Calculated properties

atom of oxygen migrating along Si(0)–Si(II)–O at the model B (001) Si–SiO2 interface (entry 28, 2.36 Å Si–Si bond, 143° Si–O–Si angle, total charge +1)
functional: HSE06 hybrid DFT
migration barrier: 6.07 eV

Si hopping along Si²⁺-O-Si³⁺ at a Si(110)/SiO2 interface, model D (across 12: Si-O-Si 134°)
functional: HSE06 hybrid DFT
migration barrier: 1.33 eV

-0.1%-strained Si(110)/SiO2 interface model A with Ge migrating across site 1 on the Si³⁺–O–Si⁴⁺ path (θ(Si–O–Si) = 125°)
functional: HSE06 hybrid DFT
migration barrier: 0.13 eV

B hopping along Si⁴⁺-O-Si⁴⁺ in amorphous SiO2, model G (across 1: Si-O-Si 117°)
functional: HSE06 (VASP, on a learned potential's structure, mesh: 2)
migration barrier: 1.20 eV

Sb diffusing via O-Si⁴⁺-O in a-SiO2 (model C, site 60, Si-O-Si bond angles of 131° and 129°)
functional: r2SCAN (CP2K, relaxed, force limit: 0.02)
migration barrier: 1.95 eV